Simulation summary

AgScS2 in P3m1
functional: r²SCAN
volume: 20.9 Å³/atom